Simulation summary

r²SCAN run on LiSn2As3 (Cc), (010) surface finished: adsorption energy of C by r2SCAN = 3.64 eV
r²SCAN run on Hf2PtCu (P21/m), (012) surface, slab: large finished: adsorption energy of C by r2SCAN = 1.17 eV, adsorption energy of O by r2SCAN = -3.02 eV, adsorption energy of C less that of O by r2SCAN = 4.187 eV
r²SCAN run on Bi₃AgPd₁₂ (P4/mmm, #123), (114) surface plane finished: adsorption energy of C by r2SCAN = 2.035 eV, adsorption energy of CH3 by r2SCAN = 0.77 eV, adsorption energy of C less that of CH3 by r2SCAN = 1.26 eV
r²SCAN run on Ni₁₂Fe₃Nb (Im3̄m, #229), (111) surface plane, slab: large finished: adsorption energy of C by r2SCAN = 2.04 eV, adsorption energy of O by r2SCAN = -1.30 eV, adsorption energy of C less that of O by r2SCAN = 3.35 eV
r²SCAN run on Pb₂Pd₃As (Cmc2₁, #36), (100) surface plane finished: adsorption energy of C by r2SCAN = 4.121 eV, adsorption energy of CH3 by r2SCAN = 1.16 eV, adsorption energy of C less that of CH3 by r2SCAN = 2.96 eV
r²SCAN run on Bi₃ZnPd₁₂ (P4/mmm, #123), (114) surface plane finished: adsorption energy of C by r2SCAN = 2.454 eV
r²SCAN run on WAl (P4/nmm), (110) surface, slab: large finished: adsorption energy of C by r2SCAN = 1.77 eV, adsorption energy of O by r2SCAN = -1.34 eV, adsorption energy of C less that of O by r2SCAN = 3.102 eV
r²SCAN run on TlRh₂Lu (Fm3̄m, #225), (110) surface plane finished: adsorption energy of C by r2SCAN = 1.626 eV, adsorption energy of CH3 by r2SCAN = 0.47 eV, adsorption energy of C less that of CH3 by r2SCAN = 1.16 eV
r²SCAN run on cobalt(II) orthosilicate (Co₂SiO₄) (Pnma, #62), (100) surface plane, slab: large finished: adsorption energy of C by r2SCAN = 4.86 eV, adsorption energy of O by r2SCAN = 1.79 eV, adsorption energy of C less that of O by r2SCAN = 3.067 eV